* ScSbTe3 (Pnma): r2SCAN+D4 binding energy of chains 400 meV/Å, binding energy of chains without the dispersion term 225 meV/Å